Simulation summary

With PET-OMat-S (machine-learned potential), we obtain for trigonal Zr$_{2}$HfPb$_{3}$Se$_{9}$ in P3m1 an E$_{f}$ of -0.86 eV per atom.
With MACE-MPA-0 (machine-learned potential), we obtain for monoclinic Pt$_{3}$Se$_{2}$Te$_{4}$ in C2/m (C2/m-ordered, unlike-pair fraction 44%) (remark: doubtful: it includes the strain energy of another functional's geometry) an E$_{f}$ of -0.40 eV per atom.
With LDA, we obtain for hexagonal Li$_{6}$CSe in P$\bar{6}$m2 (remark: doubtful: it includes the strain energy of another functional's geometry) an E$_{f}$ of -0.28 eV per atom.
Calculations on Zr5FeSb3 in P63/mcm with PBE yield an E$_{f}$ of -0.63 eV per atom.
With MACE-MPA-0 (machine-learned potential), we obtain for Pb3ZrSn2O9 in Pmm2 an E$_{f}$ of -1.88 eV per atom.
With PET-OMAD-S (machine-learned potential), we obtain for monoclinic BiCdS$_{2}$Br in C2/m an E$_{f}$ of -0.64 eV per atom.
With PBE, we obtain for Ba2ZrTiO6 in P4/mmm (remark: doubtful: it includes the strain energy of another functional's geometry) an E$_{f}$ of -3.16 eV per atom.
Calculations on CoCuAl2 in Cmmm with LAK (remark: doubtful: it includes the strain energy of another functional's geometry) yield an E$_{f}$ of -0.05 eV per atom.
With r2SCAN, we obtain for Al2B3As5 in R3m an E$_{f}$ of -0.10 eV per atom.
Calculations on Y3InN4 in C2/m (C2/m order with 46% unlike pairs) with MACE-MPA-0+D3(BJ) (machine-learned potential) yield an E$_{f}$ of -1.37 eV per atom.
With PBEsol, we obtain for tetragonal AlTiC$_{2}$ in P4/mmm an E$_{f}$ of -0.10 eV per atom.
With optB88-vdW, we obtain for HfTaSi3Ge in Cm (remark: doubtful: it includes the strain energy of another functional's geometry) an E$_{f}$ of -0.24 eV per atom.
Calculations on trigonal GaMo$_{4}$CP$_{2}$ in P$\bar{3}$m1 with PBE yield an E$_{f}$ of -0.25 eV per atom.
With PBE, we obtain for monoclinic InTe in C2/m (remark: doubtful: it includes the strain energy of another functional's geometry) an E$_{f}$ of -0.28 eV per atom. Measurements on InTe (I4/mcm) find a formation enthalpy of -17.2 kcal/mol (298 K).
With MACE-MPA-0 (machine-learned potential), we obtain for LiInTe2 in Fd-3m an E$_{f}$ of -0.55 eV per atom.
With PBEsol, we obtain for L12 Ir$_{3}$Ta (remark: doubtful: it includes the strain energy of another functional's geometry) an E$_{f}$ of -0.68 eV per atom.
With PBEsol, we obtain for monoclinic Ta$_{2}$W$_{2}$GeSi$_{7}$ in Pm an E$_{f}$ of -0.43 eV per atom.
With r2SCAN, we obtain for orthorhombic Cs$_{2}$O in Pnma an E$_{f}$ of -1.07 eV per atom. Experimentally, Cs2O (hexagonal, R-3m) has a formation enthalpy of -346 kJ/mol (298 K).
With PBE, we obtain for orthorhombic Zr$_{2}$SrBaO$_{6}$ in Amm2 (remark: doubtful: it includes the strain energy of another functional's geometry) an E$_{f}$ of -3.26 eV per atom.
Calculations on orthorhombic CoMnTe$_{2}$ in Pmma with SevenNet-l3i5 (machine-learned potential) yield an E$_{f}$ of -0.02 eV per atom.
Calculations on trigonal NbWS$_{3}$Te in P3m1 with LDA (remark: doubtful: it includes the strain energy of another functional's geometry) yield an E$_{f}$ of -0.87 eV per atom.
Calculations on hexagonal SbBN$_{2}$ in P$\bar{6}$m2 with vdW-DF-cx yield an E$_{f}$ of 1.27 eV per atom.
Calculations on trigonal CdSiCS in P3m1 with MACE-MPA-0 (machine-learned potential) yield an E$_{f}$ of 0.43 eV per atom.
With SevenNet-l3i5 (machine-learned potential), we obtain for orthorhombic TiZrPb$_{2}$O$_{6}$ in Amm2 an E$_{f}$ of -2.36 eV per atom.